Formula, Space group, System, Functional, Frequency below which heat is carried (50%) [cm-1], Frequency below which heat is carried (90%) [cm-1]
monoclinic gadolinium pyrosilicate (Gd2Si2O7), P2_1/c, T = 600 K, r2SCAN, 59, 386
TiTaO4, I41md, at 300 K, r2SCAN+U, 68, 217
rhombohedral MgMnTi2O6, R3, T = 300 K, r2SCAN+U, 79, 201
cubic ZnSi64, P-43m, T = 300 K, r2SCAN, 65, 200
In2TeO6, Pnnm, at 600 K, r2SCAN, 59, 128
CaMgGe, Pnma, at 600 K, r2SCAN, 72, 130
rhombohedral MgMn2(BO3)2, R-3, T = 600 K, r2SCAN+U, 87, 376
monoclinic sodium aluminum tungstate (NaAlW2O8), C2/c, T = 300 K, r2SCAN, 50, 295
rhombohedral K2Sm2IrO7, R-3c, T = 300 K, r2SCAN, 46, 113
FeSi-type RhSn, -, T = 300 K, r2SCAN, 61, 146
orthorhombic MgZnSnO4, Imma, T = 600 K, r2SCAN, 67, 195
Cu2InAlSe4, I-4, at 300 K, r2SCAN, 26, 57
MgB2O4, Pbcn, at 600 K, r2SCAN, 303, 924
LiCaNiF6, P-31c, at 300 K, r2SCAN+U, 64, 183
trigonal NiTiTeO6, P-31c, T = 300 K, r2SCAN+U, 72, 195
monoclinic AgGeO(AsO4), C2/c, T = 300 K, r2SCAN, 64, 302
rhombohedral Mg3SeO6, R-3, T = 600 K, r2SCAN, 95, 194
tetragonal ordered PtSe0.5S0.5, P-4m2, T = 600 K, r2SCAN, 49, 101
triclinic Cu3Nb2O8, P-1, T = 300 K, r2SCAN, 63, 189
triclinic tribarium tungstate (Ba3WO6), P-1, T = 300 K, r2SCAN, 40, 319
cubic ordered Cd0.125Zn0.875Se, F-43m, T = 300 K, r2SCAN, 34, 97
cubic Pd2Sc2O7, Fd-3m, T = 600 K, r2SCAN, 66, 190
orthorhombic AgInSnSe4, Imma, T = 300 K, r2SCAN+rVV10, 24, 89
tetragonal Si2BAs, I-42d, T = 300 K, r2SCAN, 91, 159
orthorhombic chromium(II) oxide (CrO), Cccm, T = 300 K, r2SCAN+U, 92, 212
orthorhombic LiSr3As2H, Pnma, T = 300 K, r2SCAN, 54, 111
CaAlF5, P21/c, at 300 K, r2SCAN, 80, 422
Hf(P2S6)2, I41/a, at 300 K, r2SCAN, 40, 156
orthorhombic La4N2S3, Pnnm, T = 300 K, r2SCAN, 50, 138
trigonal Bi2Mg4O9, P-3c1, T = 600 K, r2SCAN, 62, 108
Fe2VAl, Fm-3m, at 600 K, r2SCAN, 204, 306
PbFCl-type calcium hydride bromide, -, T = 600 K, r2SCAN+rVV10, 63, 176